First-principles data

- Ta4FeNiO12 [Cmmm]: r2SCAN+U rms displacement along one axis at 298 K (Ni) 0.068 Å, rms displacement along one axis at 298 K (Fe) 0.072 Å, rms displacement along one axis at 298 K (Ta) 0.073 Å, rms displacement along one axis at 298 K (O) 0.075 Å